Relaxed structures from a DFT study of SiH2I2 adsorbed on Si-terminated Mo3Si(110) precovered with 5.9 I per nm²

They can include metastable forms and reference structures, such as a clean host or a free molecule. Learned potentials proposed many of the starting structures, and made any amorphous part.

A slab (H2I10Mo48Si25), relaxed in rev-vdW-DF2 with the first 32 atoms held:
85
Lattice="11.9807 0 0 -3.9936 11.2955 0 0 0 27.5" pbc="T T F"
Si 5.99 0 6
Si 9.984 1.412 6
Si 1.997 2.824 6
Si 5.99 4.236 6
Si -1.997 5.648 6
Si 1.997 7.06 6
Si 5.99 8.472 6
Si -1.997 9.884 6
Mo 0.499 0.706 6.865
Mo 3.494 0.706 6.865
Mo -0.499 3.53 6.865
Mo 8.486 3.53 6.865
Mo 4.493 6.354 6.865
Mo 7.488 6.354 6.865
Mo 0.499 9.178 6.865
Mo 3.494 9.178 6.865
Mo 7.987 0.706 7.729
Mo 5.99 2.118 7.729
Mo 3.994 3.53 7.729
Mo 1.997 4.942 7.729
Mo 0 6.354 7.729
Mo -1.997 7.766 7.729
Mo 7.987 9.178 7.729
Mo 5.99 10.589 7.729
Mo 1.498 2.118 8.594
Mo 10.483 2.118 8.594
Mo 6.489 4.942 8.594
Mo 9.485 4.942 8.594
Mo 2.496 7.766 8.594
Mo 5.491 7.766 8.594
Mo -1.498 10.589 8.594
Mo 1.498 10.589 8.594
Si 11.974 -0.001 9.439
Si 3.991 1.417 9.439
Si 7.981 2.823 9.44
Si -0.002 4.241 9.44
Si 3.987 5.648 9.44
Si 7.985 7.065 9.44
Si -0.006 8.471 9.44
Si 3.992 9.889 9.44
Mo 9.418 0.626 10.324
Mo 6.543 0.794 10.324
Mo 5.426 3.452 10.323
Mo 2.549 3.619 10.326
Mo 1.431 6.276 10.323
Mo -1.446 6.442 10.323
Mo -2.562 9.098 10.323
Mo 6.542 9.266 10.324
Mo 1.995 0.702 11.123
Mo 0 2.118 11.123
Mo 9.983 3.528 11.124
Mo 7.989 4.943 11.125
Mo 5.991 6.352 11.125
Mo 3.996 7.766 11.125
Mo 1.997 9.176 11.124
Mo 0.002 10.59 11.123
Mo 4.389 1.946 12.119
Mo 7.61 2.274 12.128
Mo 0.391 4.773 12.126
Mo 3.622 5.103 12.128
Mo 8.381 7.597 12.13
Mo -0.375 7.922 12.127
Mo 4.385 10.418 12.13
Mo 7.613 10.746 12.129
Si 5.997 0.059 12.698
Si 9.928 1.387 12.694
Si 1.997 2.88 12.693
Si 5.939 4.21 12.697
Si -1.988 5.707 12.698
Si 1.943 7.033 12.696
Si 5.999 8.531 12.697
Si -2.049 9.855 12.696
I 11.223 0.457 14.836
I 3.315 1.999 14.818
I 7.224 3.263 14.845
I -0.673 4.788 14.842
I 3.232 6.091 14.843
I 7.324 7.629 14.847
I -0.731 8.911 14.838
I 3.322 10.444 14.845
H -2.493 10.731 17.002
Si 1.967 0.107 18.245
I 4.424 0.101 18.242
I 1.047 2.383 18.274
H -2.486 10.7 19.47

A slab (H2I10Mo48Si25), relaxed in rev-vdW-DF2 with the first 32 atoms held:
85
Lattice="11.9807 0 0 -3.9936 11.2955 0 0 0 27.5" pbc="T T F"
Si 5.99 0 6
Si 9.984 1.412 6
Si 1.997 2.824 6
Si 5.99 4.236 6
Si -1.997 5.648 6
Si 1.997 7.06 6
Si 5.99 8.472 6
Si -1.997 9.884 6
Mo 0.499 0.706 6.865
Mo 3.494 0.706 6.865
Mo -0.499 3.53 6.865
Mo 8.486 3.53 6.865
Mo 4.493 6.354 6.865
Mo 7.488 6.354 6.865
Mo 0.499 9.178 6.865
Mo 3.494 9.178 6.865
Mo 7.987 0.706 7.729
Mo 5.99 2.118 7.729
Mo 3.994 3.53 7.729
Mo 1.997 4.942 7.729
Mo 0 6.354 7.729
Mo -1.997 7.766 7.729
Mo 7.987 9.178 7.729
Mo 5.99 10.589 7.729
Mo 1.498 2.118 8.594
Mo 10.483 2.118 8.594
Mo 6.489 4.942 8.594
Mo 9.485 4.942 8.594
Mo 2.496 7.766 8.594
Mo 5.491 7.766 8.594
Mo -1.498 10.589 8.594
Mo 1.498 10.589 8.594
Si 3.991 1.412 9.43
Si 7.974 2.809 9.439
Si 0.013 4.251 9.439
Si 3.996 5.648 9.43
Si 7.981 7.075 9.437
Si -0.001 8.485 9.436
Si 3.995 9.87 9.436
Si -3.987 11.281 9.437
Mo 9.429 0.617 10.308
Mo 6.524 0.778 10.341
Mo 5.435 3.458 10.304
Mo 2.552 3.602 10.304
Mo 1.463 6.282 10.341
Mo -1.442 6.443 10.308
Mo -2.575 9.092 10.357
Mo 6.569 9.263 10.357
Mo 2.015 0.706 11.144
Mo -0.012 2.109 11.118
Mo 9.984 3.53 11.067
Mo 8 4.951 11.118
Mo 5.972 6.354 11.144
Mo 3.965 7.745 11.128
Mo 0.029 10.61 11.128
Mo 1.997 9.178 11.164
Mo 7.566 2.262 12.104
Mo 0.42 4.798 12.104
Mo -0.352 7.907 12.066
Mo 4.346 10.448 12.066
Mo 4.398 2.042 12.203
Mo 3.59 5.018 12.202
Mo 8.314 7.536 12.224
Mo 7.66 10.819 12.224
Si 9.976 1.397 12.66
Si 1.968 2.862 12.651
Si 6.019 4.197 12.651
Si -1.988 5.663 12.66
Si 5.99 8.485 12.685
Si -1.996 9.87 12.685
Si 6.006 0.059 12.853
Si 1.981 7.001 12.853
H 4.609 1.988 14.011
H 3.379 5.071 14.011
Si 3.993 3.53 14.274
I -0.745 8.804 14.691
I 4.739 9.552 14.691
I 8.664 2.224 14.751
I -0.677 4.836 14.751
I 7.995 7.217 14.956
I 7.98 11.14 14.956
I 2.273 7.074 15.491
I 1.721 11.282 15.492
I 2.217 2.789 15.899
I 5.773 4.274 15.894

A slab (H2I10Mo48Si25), relaxed in rev-vdW-DF2 with the first 32 atoms held:
85
Lattice="11.9807 0 0 -3.9936 11.2955 0 0 0 27.5" pbc="T T F"
Si 5.99 0 6
Si 9.984 1.412 6
Si 1.997 2.824 6
Si 5.99 4.236 6
Si -1.997 5.648 6
Si 1.997 7.06 6
Si 5.99 8.472 6
Si -1.997 9.884 6
Mo 0.499 0.706 6.865
Mo 3.494 0.706 6.865
Mo -0.499 3.53 6.865
Mo 8.486 3.53 6.865
Mo 4.493 6.354 6.865
Mo 7.488 6.354 6.865
Mo 0.499 9.178 6.865
Mo 3.494 9.178 6.865
Mo 7.987 0.706 7.729
Mo 5.99 2.118 7.729
Mo 3.994 3.53 7.729
Mo 1.997 4.942 7.729
Mo 0 6.354 7.729
Mo -1.997 7.766 7.729
Mo 7.987 9.178 7.729
Mo 5.99 10.589 7.729
Mo 1.498 2.118 8.594
Mo 10.483 2.118 8.594
Mo 6.489 4.942 8.594
Mo 9.485 4.942 8.594
Mo 2.496 7.766 8.594
Mo 5.491 7.766 8.594
Mo -1.498 10.589 8.594
Mo 1.498 10.589 8.594
Si 11.975 0 9.44
Si 3.992 1.418 9.44
Si 7.982 2.824 9.439
Si -0.001 4.242 9.44
Si 3.988 5.648 9.44
Si 7.985 7.065 9.439
Si -0.006 8.471 9.439
Si 3.992 9.89 9.439
Mo 9.419 0.627 10.324
Mo 6.542 0.794 10.323
Mo 5.426 3.451 10.324
Mo 2.548 3.618 10.323
Mo 1.431 6.275 10.326
Mo -1.445 6.442 10.323
Mo -2.562 9.1 10.323
Mo 6.542 9.266 10.324
Mo 1.997 0.704 11.125
Mo 0.002 2.118 11.125
Mo 9.985 3.528 11.124
Mo 7.989 4.942 11.124
Mo 5.99 6.351 11.124
Mo 3.996 7.768 11.122
Mo 1.996 9.177 11.123
Mo 0.001 10.591 11.124
Mo 4.386 1.95 12.129
Mo 7.616 2.278 12.127
Mo 0.391 4.769 12.129
Mo 3.619 5.096 12.123
Mo 8.38 7.594 12.126
Mo -0.376 7.924 12.127
Mo 4.386 10.419 12.128
Mo 7.613 10.745 12.129
Si 5.995 0.06 12.694
Si 9.932 1.385 12.697
Si 2.006 2.883 12.696
Si 5.937 4.209 12.698
Si -1.99 5.707 12.695
Si 1.943 7.04 12.696
Si 5.997 8.53 12.695
Si -2.05 9.856 12.697
I 11.216 0.434 14.846
I 3.324 1.974 14.848
I 7.24 3.26 14.837
I -0.673 4.799 14.843
I 3.222 6.118 14.825
I 7.327 7.618 14.833
I -0.752 8.915 14.843
I 3.308 10.448 14.839
H 7.394 6.421 18
I 4.868 4.4 18.174
I 4.883 8.466 18.155
Si 6.115 6.43 18.759
H 6.341 6.436 20.226

A slab (H2I10Mo48Si25), relaxed in rev-vdW-DF2 with the first 32 atoms held:
85
Lattice="11.9807 0 0 -3.9936 11.2955 0 0 0 27.5" pbc="T T F"
Si 5.99 0 6
Si 9.984 1.412 6
Si 1.997 2.824 6
Si 5.99 4.236 6
Si -1.997 5.648 6
Si 1.997 7.06 6
Si 5.99 8.472 6
Si -1.997 9.884 6
Mo 0.499 0.706 6.865
Mo 3.494 0.706 6.865
Mo -0.499 3.53 6.865
Mo 8.486 3.53 6.865
Mo 4.493 6.354 6.865
Mo 7.488 6.354 6.865
Mo 0.499 9.178 6.865
Mo 3.494 9.178 6.865
Mo 7.987 0.706 7.729
Mo 5.99 2.118 7.729
Mo 3.994 3.53 7.729
Mo 1.997 4.942 7.729
Mo 0 6.354 7.729
Mo -1.997 7.766 7.729
Mo 7.987 9.178 7.729
Mo 5.99 10.589 7.729
Mo 1.498 2.118 8.594
Mo 10.483 2.118 8.594
Mo 6.489 4.942 8.594
Mo 9.485 4.942 8.594
Mo 2.496 7.766 8.594
Mo 5.491 7.766 8.594
Mo -1.498 10.589 8.594
Mo 1.498 10.589 8.594
Si 3.99 1.416 9.431
Si 7.987 2.816 9.418
Si 0.018 4.248 9.447
Si 7.985 7.068 9.42
Si 0.006 8.467 9.422
Si 3.982 9.872 9.444
Si 3.99 5.657 9.451
Si 7.972 11.275 9.46
Mo 9.443 0.615 10.315
Mo 6.53 0.805 10.322
Mo 5.431 3.463 10.307
Mo 2.552 3.603 10.32
Mo -1.407 6.432 10.315
Mo -2.574 9.123 10.316
Mo 1.467 6.258 10.37
Mo 6.528 9.248 10.366
Mo 2.005 0.696 11.144
Mo -0.008 2.104 11.139
Mo 9.992 3.538 11.091
Mo 7.992 4.954 11.066
Mo 5.967 6.364 11.143
Mo 1.989 9.143 11.129
Mo 0.004 10.587 11.101
Mo 3.976 7.744 11.185
Mo 8.332 7.635 12.037
Mo 7.605 2.335 12.067
Mo -0.341 7.931 12.071
Mo 4.39 10.427 12.069
Mo 4.439 2.016 12.218
Mo 0.383 4.741 12.227
Mo 3.58 4.985 12.256
Mo 7.584 10.747 12.281
Si 6.024 4.224 12.641
Si -1.969 5.666 12.648
Si 5.957 0.04 12.662
Si 9.982 1.373 12.678
Si 1.997 2.806 12.663
Si -2.048 9.87 12.689
Si 1.974 6.991 12.867
Si 5.997 8.508 12.86
H 4.803 1.821 13.961
H 3.402 4.907 14.105
Si 4.085 3.39 14.305
I 8.619 6.539 14.642
I 8.739 2.488 14.683
I -0.647 9.095 14.718
I 3.248 10.497 14.715
I -0.165 4.501 14.9
I 7.707 11.024 15.028
I 5.66 7.957 15.391
I 2.169 7.083 15.53
I 2.426 2.201 15.795
I 5.753 4.025 16.078
